First-principles data

Task: estimate the r2SCAN+D4+SOC result for MgCdTe2 (No. 12).
Answer: electronic density of states near the Fermi level (within about 0.2 eV) 0.256 states/eV per atom

Task: estimate the r2SCAN+D3(BJ) result for an atomically thin sheet of Hf3PtS4Te4 (No. 10) (1 layer).
Answer: electronic density of states near the Fermi level (within about 0.2 eV) 0.279 states/eV per atom

Q: What does HSE06 give for the TaFePt2 (100) surface (No. 139) (7.7 Å film)?
A: The electronic density of states near the Fermi level (within about 0.2 eV) is 0.491 states/eV per atom, the spin polarization near the Fermi level is -22.68 % and the max. atomic spin moment ms is 3.557 Bohr magnetons.

Q: What does PBEsol give for the Ta10W (100) surface (No. 12) (5.8 Å film)?
A: The electronic density of states near the Fermi level (within about 0.2 eV) is 1.133 states/eV per atom.